Simulation summary

* Ti<sub>4</sub>NO (P2/m): DFT (r2SCAN) formation energy -1.73 eV per atom
* WTa2CN2 (#38): RPA@r²SCAN formation energy -0.89 eV per atom
* InBPAs (Pmm2): DFT (r2SCAN) formation energy -0.01 eV per atom
* SnGeSi<sub>4</sub> (Imm2): DFT-PBEsol formation energy 0.09 eV per atom